DFT results

[r²SCAN] AgCuSb in I4/mmm: lattice parameter a = 4.226 Å, c = 12.66 Å, volumetric mass density = 8.610 g/cm^3, average distance from each atom to its closest neighbor = 2.725 Å, minimum interatomic distance = 2.713 Å
[HSE06] Rh2O3(II)-type Al2O3, Se substitutional on Al (SeAl), 1 in 16: lattice parameter a = 7.102 Å, length of lattice vector b = 4.832 Å, c = 4.966 Å, average bond length at the dopant site (6 nearest neighbors) = 2.128 Å, ΔV/V (per-atom volumes) = 2.976 %
[r²SCAN] 15R-SiC in R3m, Se substituting for Si (site 3 of 5), 1 in 35: lattice parameter a = 3.096 Å, c = 37.81 Å, average bond length at the dopant site (4 nearest neighbors) = 2.109 Å, ΔV/V (per-atom volumes) = 1.276 %
[r²SCAN] NbRh5Si in P4/mmm, Au substituting for Rh (11-fold site), 1 in 20: lattice parameter a = 3.918 Å, c = 6.651 Å, average bond length at the dopant site (11 nearest neighbors) = 2.736 Å, ΔV/V (per-atom volumes) = 0.836 %
[r²SCAN] α-PbO2-type GeO2 in Pbcn, Co substitutional on Ge (CoGe), 1 in 8: lattice parameter a = 4.322 Å, length of lattice vector b = 5.354 Å, c = 4.783 Å, average bond length at the dopant site (6 nearest neighbors) = 1.938 Å, ΔV/V (per-atom volumes) = 1.066 %
[r²SCAN] Ag5Cu3 in P4/mmm, Pb substituting for Ag (site 2 of 3), 1 in 20: lattice parameter a = 2.904 Å, c = 14.62 Å, average bond length at the dopant site (13 nearest neighbors) = 2.938 Å, ΔV/V (per-atom volumes) = 1.997 %
[r²SCAN] ScIn3GaN5 in Imm2: lattice parameter a = 3.447 Å, length of lattice vector b = 3.450 Å, c = 24.32 Å, volumetric mass density = 6.077 g/cm^3, average distance from each atom to its closest neighbor = 2.095 Å, minimum interatomic distance = 2.001 Å
[PBEsol] Np2Rh2In in P4/mbm: lattice parameter a = 7.480 Å, c = 3.548 Å, volumetric mass density = 13.30 g/cm^3, average distance from each atom to its closest neighbor = 2.773 Å, minimum interatomic distance = 2.748 Å
[r²SCAN] CsKPb2Bi2 in Cm, As substitutional on Bi (AsBi), 1 in 12 (remark: doubtful: a label or description may not fit the structure that was computed): lattice parameter a = 12.18 Å
[r²SCAN] Mn6IrCo in P-6m2: lattice parameter a = 5.041 Å, c = 3.954 Å
[r²SCAN] WO3 in P4/nmm, Pt substituting for W, 1 in 8: lattice parameter a = 5.339 Å, c = 3.910 Å, average bond length at the dopant site (6 nearest neighbors) = 1.914 Å, ΔV/V (per-atom volumes) = -0.563 %
[PBEsol] BeZn2Te3, (100) thin film, about 8 Å thick ({110} on the underlying cubic axes): lattice parameter a = 5.925 Å, length of lattice vector b = 12.52 Å, average distance from each atom to its closest neighbor = 2.464 Å, thickness between the outermost atoms = 6.729 Å